First-principles data

formula, space group, system, theory, remark, result, measured
MgSnO2, #99, -, RPBE+D3, -, calculated smallest direct gap 2.013 eV, -
Cs2NaBr3, #164, -, DFT (PBEsol), -, bulk modulus 14 GPa, -
Y2C3, I-43d, -, DFT (PBE), -, density of states within about 0.4 eV of the Fermi level 0.359 states/eV per atom, -
Zn2SeTe, #160, -, GW (G0W0 from PBE), -, calculated band gap 1.5 eV, "ZnSe0.5Te0.5 (alloy, F-43m): band gap 2.12 eV"
Co4NiSi10, #12, -, MACE-MPA-0 (machine-learned potential), -, energy of formation -0.5 eV per atom, -
α-Ge3N4, -, -, DFT (PBE), doubtful, hole mass (harmonic mean over directions) 1.404 m_e, -
Cr2SeTe, #38, -, DFT (PBEsol), -, longest distance from Cr to its first shell of neighbours 2.779 Å, -
K2ZnZrO4, F-43m, -, SevenNet-0 (machine-learned potential), -, energy of formation -2.0 eV per atom, -
PtTe2, #164, "+2% equibiaxial strain in (10-10), other strain components zero", PBE+D3(BJ), -, "density of states within about 0.2 eV of the Fermi level 0.428 states/eV per atom; energy relative to the unstrained cell 9.388 meV/atom; mean in-plane stress, positive in tension 2.987 GPa", -
SnSi3C2Ge2, #8, uniaxial strain ∥ [100]: +2%, PET-OMat-S (machine-learned potential), -, "energy relative to the unstrained cell 4.066 meV/atom; uniaxial stress, positive in tension 3.843 GPa", -
BiSeBr, #62, -, PBEsol+D3, -, calculated band gap 1.5 eV, optical gap 1.54 eV (light polarised E perpendicular to c)
Na2Sb2Ni2O7, #12, -, PBE+U, -, lattice constant a 10.28 Å; lattice constant b 5.667 Å; lattice constant c 8.093 Å; β of the conventional cell 99.80 °, -